First-principles data

Calculations on Ca₆In₂O in Fm-3m with SCAN+rVV10 (remark: doubtful: it includes the strain energy of another functional's geometry) yield a ΔEf of -1.0 eV per atom.
Calculations on Ag2CdSnSTe3 in Cc with WC (remark: doubtful: it includes the strain energy of another functional's geometry) yield a ΔEf of -0.1 eV per atom.
Calculations on Cr3GaC2 in P63/mmc with GAM yield a ΔEf of 0.2 eV per atom.
With GGA-PBEsol, we obtain for CsCoBr3 in Pm-3m (remark: not the ground state) a ΔEf of -0.9 eV per atom.
With MS0, we obtain for ScTi₄Al₅ in P4/mmm (remark: doubtful: it includes the strain energy of another functional's geometry) a ΔEf of -0.4 eV per atom.
Calculations on GeSbF₅ in P1 with LDA (remark: doubtful: it includes the strain energy of another functional's geometry) yield a ΔEf of -2.4 eV per atom.
Calculations on ZrTiSe2Te2 in P-3m1 with rev-vdW-DF2 yield a ΔEf of -1.0 eV per atom.
With MACE-MPA-0 (machine-learned potential), we obtain for Mg6Pt8ZnCd in Cmmm a ΔEf of -0.8 eV per atom.
Calculations on CoPt₃Ni₄ in Imm2 with r²SCAN yield a ΔEf of -0.1 eV per atom.
Calculations on FeCo₅ in Cmmm with GGA-PBEsol yield a ΔEf of 0.0 eV per atom.
With GGA-PBEsol, we obtain for NaGaSbH in P6₃mc a ΔEf of -0.2 eV per atom.
With r²SCAN, we obtain for Ta₄SnC₂Se in P-6m2 a ΔEf of -0.5 eV per atom.
Calculations on Na₂Nb₂Se₃O in P3m1 with GGA-PBEsol yield a ΔEf of -1.2 eV per atom.
With r²SCAN+rVV10, we obtain for SnWSe4 in C2/m a ΔEf of -0.3 eV per atom.
Calculations on Ag7Cu in Fm-3m with SG4 yield a ΔEf of 0.0 eV per atom.
With MACE-MPA-0 (machine-learned potential), we obtain for RbPuCO₅ in P6₃/mmc a ΔEf of -2.5 eV per atom.
Calculations on CsCdInCl6 in P312 with r²SCAN yield a ΔEf of -1.6 eV per atom.
Calculations on Nb6AgAu3 in Amm2 with r²SCAN-L (remark: doubtful: it includes the strain energy of another functional's geometry) yield a ΔEf of -0.1 eV per atom.
With LDA, we obtain for Ir2Te in P63/mmc (remark: doubtful: it includes the strain energy of another functional's geometry) a ΔEf of 0.3 eV per atom.
Calculations on Ba₄SbTe₂Cl in I4/mmm with vdW-DF-cx yield a ΔEf of -1.9 eV per atom.
With TM, we obtain for MoWIr4Ga2 in P4/mmm (remark: doubtful: it includes the strain energy of another functional's geometry) a ΔEf of -0.4 eV per atom.
With HSE, we obtain for Cd₅Be₂Se₂Te₅ in R3m (remark: doubtful: it includes the strain energy of another functional's geometry) a ΔEf of -0.5 eV per atom.
With WC, we obtain for Ta₃Mn₂Pd in P4/mmm (remark: doubtful: it includes the strain energy of another functional's geometry) a ΔEf of -0.2 eV per atom.
Calculations on YLuCd₂P₂O₂ in P2/m with r²SCAN yield a ΔEf of -1.9 eV per atom.
Calculations on V₃FeAl₂C₂ in P3m1 with PET-OMat-S (machine-learned potential) yield a ΔEf of -0.4 eV per atom.
Calculations on Mg₃Al₃Si₂TaO₁₄ in P321 with WC (remark: doubtful: it includes the strain energy of another functional's geometry) yield a ΔEf of -2.8 eV per atom.
With vdW-DF2, we obtain for CoInGe in P4/nmm (remark: doubtful: it includes the strain energy of another functional's geometry) a ΔEf of 0.2 eV per atom.
With GGA-PBEsol, we obtain for KFeTa₂O₆ in Fm-3m (remark: not the ground state) a ΔEf of -2.2 eV per atom.
Calculations on La₆Sn₃S₂ in I4/mmm with MACE-MPA-0 (machine-learned potential) yield a ΔEf of -1.1 eV per atom.
Calculations on KAgH₃ in I4/mmm with RPA@r²SCAN yield a ΔEf of 0.1 eV per atom.
With GGA-PBEsol, we obtain for BaLiZnAl in R3m a ΔEf of -0.2 eV per atom.
With AM05, we obtain for PdPt₆Sn₄ in P3m1 (remark: doubtful: it includes the strain energy of another functional's geometry) a ΔEf of -0.4 eV per atom.